free monolayer of h-BN, one impact of a neutral 25 eV H atom, incident along the normal, aimed at a point 0.1 Å from the highest B atom, on a line that passes 0.10 Å from B at the top and 1.38 Å from N at the top, slab at 0 K by r²SCAN molecular dynamics (remark: one trajectory, not a mean) => kinetic energy of the atoms remaining in or on the target in the last MD frame (142 fs) 2.38 eV, ΔE_pot(t_end = 142 fs) 3.62 eV, energy lost to the surrounding solid (modeled as damping) by the end of the simulation at 142 fs 0.12 eV
bare Si(100), with buckled dimers (p(2×2)), one impact of a neutral 25 eV Kr atom, incident along the normal, on a line that passes 1.79 Å from Si at the top and 0.84 Å from Si 1.4 Å below the top, slab at 0 K by r²SCAN molecular dynamics (remark: one trajectory, not a mean) => kinetic energy of the atoms remaining in or on the target in the last MD frame (483 fs) 6.18 eV, ΔE_pot(t_end = 483 fs) 8.29 eV, energy lost to the surrounding solid (modeled as damping) by the end of the simulation at 483 fs 7.13 eV